Computed values

| formula | space group | method | net magnetic moment [μB per atom] |
|---|---|---|---|
| K$_2$Cu$_3$Se$_2$Br | R$\bar{3}$m, #166 | r2SCAN+rVV10 | 0.00 |